Calculated properties

* Li2SbAsO6 in R3: r2SCAN+rVV10 net spin moment 0.0 μB per atom
* BiSc2O2 in I4/mmm: r2SCAN meta-GGA net spin moment 0.0 μB per atom
* Mg16Ge16Sb31N in P2: HSEsol net spin moment 0.0 μB per atom
* gadolinium titanium tantalate in Pnc2: r2SCAN meta-GGA net spin moment 0.0 μB per atom
* Ba2FeTaO6 in Fm-3m: HSE06 hybrid DFT net spin moment 0.0 μB per atom
* Sc2Mg3Si3 in P63/mcm: r2SCAN meta-GGA net spin moment 0.0 μB per atom
* RbNi6In4 in P-3m1: r2SCAN+rVV10 (remark: the magnetic order is undecided) net spin moment 0.2 μB per atom
* LuFeC2 in Amm2: DFT (PBEsol) net spin moment 0.2 μB per atom
* BaAl2Te4 in Cccm: r2SCAN+rVV10 net spin moment 0.0 μB per atom
* Fe5Al3 in Im-3m: r2SCAN meta-GGA net spin moment 1.5 μB per atom
* ScCu3Al2 in Cmmm: r2SCAN meta-GGA net spin moment 0.0 μB per atom
* LaAl2N3 in Cmc21: HSE06 hybrid DFT net spin moment 0.0 μB per atom
* Hg36O35(O3) in P1: HSE06 hybrid DFT net spin moment 0.0 μB per atom
* Sm2MnAlO6 in P21/c: r2SCAN+U (remark: 4f moments left out) net spin moment 0.0 μB per atom
* ScTi2VO6 in R3: r2SCAN meta-GGA net spin moment 0.0 μB per atom
* Hf7AgB12Bi in P3m1: r2SCAN meta-GGA net spin moment 0.0 μB per atom